First-principles data

Rh₂Si₂Y (I4/mmm, #139) by r²SCAN -> Y 4d PDOS at E_F (states/eV/Y atom) 0.69, Rh 4d PDOS at E_F (states/eV/Rh atom) 0.41, Si 3p PDOS at E_F (states/eV/Si atom) 0.25
Ba₂Pd₅Sb₄ (Fmmm, #69) by r²SCAN+rVV10 -> Ba 5d PDOS at E_F (states/eV/Ba atom) 0.33, Pd 4d PDOS at E_F (states/eV/Pd atom) 0.19, Sb 5s PDOS at E_F (states/eV/Sb atom) 0.036, Sb 5p PDOS at E_F (states/eV/Sb atom) 0.44
CuF₆NaRb (Ima2, #46) by r²SCAN -> Cu 3d PDOS at E_F (states/eV/Cu atom) 0.48, F 2p PDOS at E_F (states/eV/F atom) 0.89
Gd2YMg3Rh2Pd (Amm2) by r²SCAN -> Gd 5d PDOS at E_F (states/eV/Gd atom) 1.02, Gd 4f PDOS at E_F (states/eV/Gd atom) 0.046, Y 4d PDOS at E_F (states/eV/Y atom) 0.99, Rh 4d PDOS at E_F (states/eV/Rh atom) 0.36, Pd 4d PDOS at E_F (states/eV/Pd atom) 0.12
Y5RuGe2 (Pnma) by r²SCAN -> Y 4d PDOS at E_F (states/eV/Y atom) 0.63, Ru 4d PDOS at E_F (states/eV/Ru atom) 0.20, Ge 4s PDOS at E_F (states/eV/Ge atom) 0.011, Ge 4p PDOS at E_F (states/eV/Ge atom) 0.16
AlGa₃Ni₃Pt (R3, #146) by r²SCAN -> Ni 3d PDOS at E_F (states/eV/Ni atom) 0.35, Pt 5d PDOS at E_F (states/eV/Pt atom) 0.17, Ga 4s PDOS at E_F (states/eV/Ga atom) 0.037, Ga 4p PDOS at E_F (states/eV/Ga atom) 0.18, Al 3p PDOS at E_F (states/eV/Al atom) 0.18
Pd₁₂Ti₃Zr (P4/mmm, #123) by r²SCAN -> Zr 4d PDOS at E_F (states/eV/Zr atom) 0.21, Ti 3d PDOS at E_F (states/eV/Ti atom) 1.14, Pd 4d PDOS at E_F (states/eV/Pd atom) 0.061
Ca2IrSi (Amm2) by r²SCAN -> Ca 3d PDOS at E_F (states/eV/Ca atom) 0.25, Ir 5d PDOS at E_F (states/eV/Ir atom) 0.43, Si 3p PDOS at E_F (states/eV/Si atom) 0.50
Cr2VTe4 (Cm) by r²SCAN -> Cr 3d PDOS at E_F (states/eV/Cr atom) 0.37, V 3d PDOS at E_F (states/eV/V atom) 1.03, Te 5s PDOS at E_F (states/eV/Te atom) 0.024, Te 5p PDOS at E_F (states/eV/Te atom) 0.20
Sc3Rh2Ir (P-3m1) by r²SCAN -> Sc 3d PDOS at E_F (states/eV/Sc atom) 0.17, Rh 4d PDOS at E_F (states/eV/Rh atom) 0.33, Ir 5d PDOS at E_F (states/eV/Ir atom) 0.17
RhScY (Pnma, #62) by r²SCAN -> Y 4d PDOS at E_F (states/eV/Y atom) 0.80, Sc 3d PDOS at E_F (states/eV/Sc atom) 0.79, Rh 4d PDOS at E_F (states/eV/Rh atom) 0.16
Ge₃Rh₄TaY₂ (P4̄m2, #115) by r²SCAN -> Y 4d PDOS at E_F (states/eV/Y atom) 0.58, Ta 5d PDOS at E_F (states/eV/Ta atom) 1.05, Rh 4d PDOS at E_F (states/eV/Rh atom) 0.34, Ge 4s PDOS at E_F (states/eV/Ge atom) 0.043, Ge 4p PDOS at E_F (states/eV/Ge atom) 0.31